## AsP (space group P3m1)
r2SCAN+rVV10 results
resistivity × MFP, worst axis: 229 ×10⁻¹⁶ Ω m²

## Pd3In8Ga (space group Pm-3m)
r²SCAN results
average Pd Bader charge: -0.91 e
average In Bader charge: 0.40 e
average Ga Bader charge: -0.46 e

## C28H34 (space group P-1)
r2SCAN+rVV10 results
elastic stiffness C44: 10.6 GPa
elastic stiffness C55: 9.1 GPa
elastic stiffness C66: 7.3 GPa
elastic stiffness C14: 2.5 GPa
elastic stiffness C15: 3.4 GPa
elastic stiffness C16: 0.3 GPa

## Cs2Cr2O7 (space group C2/c)
HSE results
calculated Eg^dir: 4.39 eV
calculated E_gap with SO coupling: 4.36 eV